DFT results

CH4N2S [P21/c], at 2 GPa by r2SCAN+D4 => electron effective mass 0.90 m_e
MgSi₂O₅ [Cmcm] by LDA => electron effective mass 0.53 m_e
In₃Al₄AsP₆ [R3m] by r2SCAN => electron effective mass 0.37 m_e
C12H14N4O6Cd [P-1] by HSE06+D3(BJ) => electron effective mass 1.64 m_e